Computed values

Calculations on V₃Au₂ (space group I4/mmm) with SevenNet-l3i5 (machine-learned potential) (remark: doubtful: it relaxed to a cell whose proportions differ from the given one's by over 8%) yield an elastic stiffness constant C44 of 69.01 GPa, a Voigt-Reuss-Hill Poisson ratio ν_VRH of 0.400, a longitudinal acoustic velocity (polycrystalline average) of 4.534 km/s, a transverse elastic wave velocity in the polycrystal of 1.849 km/s and a Debye temperature (elastic) of 251.0 K. With HSE12, we obtain for La2InSi (space group Amm2) a D(E) averaged from about 0.2 eV below to about 0.2 eV above EF of 0.736 states/eV per atom and a Fermi velocity averaged over the Fermi surface of 3.034 10⁵ m/s. With LDA, we obtain for ScHfN (space group P6̄m2) an E_f of -1.5 eV atom⁻¹. Calculations on full-Heusler NbFe₂Al (space group Fm3̄m) ((110) plane strained biaxially by -1%) with PBEsol yield an energy relative to the unstrained structure of 3.965 meV atom⁻¹ and an avg. in-plane stress (+ = tension) of -4.791 GPa. With LDA, we obtain for indium monosulfide (space group Fmm2) a min. optical phonon freq. at Γ (imag. as negative) of 40.86 1/cm. With AM05, we obtain for triiron aluminide (space group Fm3̄m) a D(E) averaged from about 0.2 eV below to about 0.2 eV above EF of 0.881 states/eV per atom, a Fermi velocity averaged over the Fermi surface of 2.441 10⁵ m/s, a spin polarization near the Fermi level of -38.32 % and a largest atomic spin magnetic moment of 2.352 μ_B. As measured, it has an ordered moment of 2.14 μB (D03, for Fe, the other Fe site, not Fe1). Calculations on CaZrGeO5 (space group C2/c) (+1.6% biaxial strain in the (001) plane) with r2SCAN yield a min. optical phonon freq. at Γ (imag. as negative) of 15.90 1/cm, a direction-averaged optical dielectric constant of 3.609 and a zero-frequency electronic refractive index (directional average) of 1.900. With PBEsol, we obtain for half-Heusler ZrIrAs an E_f of -0.9 eV atom⁻¹. Calculations on aluminum monoselenide (space group P6₃/mmc) with HSE06+D3(BJ) yield an E_f of -0.3 eV atom⁻¹. With r2SCAN, we obtain for GaAlSb₂ (space group Pmm2) (remark: doubtful) a direction-averaged optical dielectric constant of 12.42 and a zero-frequency electronic refractive index (directional average) of 3.524. With PBEsol, we obtain for VCo₃S₄ (space group P4̄3m) a volume per atom of 16 Å3/atom. Calculations on SrSc2O4 (space group Ama2) with HSE06 yield a computed band-gap energy of 5.0 eV. Calculations on KCuH₂ (space group C2/m) (+2% [001] uniaxial strain) with PBEsol yield a d_max from H to its first coordination shell of 1.699 Å and a mean lateral strain ε_lat of -0.218 %. Calculations on Ca₂TlIO₆ (space group R3) with HSE06 yield a computed lowest direct bandgap of 3.739 eV. Calculations on GaAlNP (space group Cc) with HSE06 yield a computed lowest direct bandgap of 2.516 eV. Calculations on Mg₂CdZn₂S₅ (space group I4̄m2) ((001) plane strained biaxially by -1.5%) with r2SCAN yield a lattice parameter along the a axis of 3.886 Å, a c of 28.66 Å, a crystallographic density Dx of 3.469 g/cm^3, a mean NN distance of 2.397 Å, a shortest Cd–neighbor distance in the first coordination shell of 2.522 Å and a d_max from Cd to its first coordination shell of 2.522 Å. Calculations on K₄Na₂AsBi (space group P6̄m2) with LDA yield an E_f of -0.4 eV atom⁻¹. Calculations on magnesium metastannate (space group P2₁/m) (-2.4% [010] uniaxial strain) with optB88-vdW (remark: without LO-TO splitting) yield a maximum zone-center phonon frequency (no LO-TO splitting) of 685 1/cm. With HSE06@PBE, we obtain for GaAl2P3 (space group P3m1) (+3% uniaxial strain along [0001]) a computed band-gap energy of 2.1 eV. With r2SCAN, we obtain for MgCd3Te4 (space group R3m) an E_f of -0.7 eV atom⁻¹. With r2SCAN, we obtain for Sr2LaFe2RuO9 (space group P-3m1) a volume per atom of 12 Å3/atom. Calculations on AgZn₂AlSO₃ (space group Cm) with r2SCAN+D4 yield an E_f of -1.6 eV atom⁻¹. Calculations on KNa₃N₄Cl₂ (space group Cm) with r2SCAN yield a computed band-gap energy of 0.0 eV. With HSE06+D3(BJ), we obtain for PtGe₃S₄Se₂Te₂ (space group P1) a computed lowest direct bandgap of 0.748 eV. With HSE06, we obtain for Ge3Si5 (space group R3m) (+1.6% uniaxial strain along [0001]) (remark: without LO-TO splitting) a maximum zone-center phonon frequency (no LO-TO splitting) of 500 1/cm. Calculations on TaNb₃C₄ (space group Pm3̄m) with r2SCAN yield a volume per atom of 11 Å3/atom. With PBEsol, we obtain for Ca₄MgCdPd₄ (space group C2/m) a D(E) averaged from about 0.4 eV below to about 0.4 eV above EF of 0.427 states/eV per atom, a highest Γ-point phonon frequency of the simulation cell of 293.3 1/cm and a mixing enthalpy with respect to Immm Ca₂MgPd₂ and Immm Ca₂CdPd₂ of 0.103 meV atom⁻¹. With r2SCAN, we obtain for NaMgSb (space group F4̄3m) a crystallographic density Dx of 3.368 g/cm^3, a mean NN distance of 3.003 Å, a lattice parameter along the a axis of 6.934 Å and an average of the 4 shortest interatomic distances from the Mg site of 3.003 Å. With CAM-B3LYP, we obtain for Rb₂LaYO₄ (space group P2/m) a computed band-gap energy of 7.8 eV. Calculations on VPt₂S₃Se₃ (space group P3m1) with PBEsol+DMFT yield a computed band-gap energy of 0.0 eV. Calculations on CuZn₂GaS₄ (space group I4̄) with MS2 yield a computed band-gap energy of 1.4 eV. Calculations on WTi₂VC₄ (space group R3m) with MACE-MPA-0 (machine-learned potential) yield a volume per atom of 10 Å3/atom.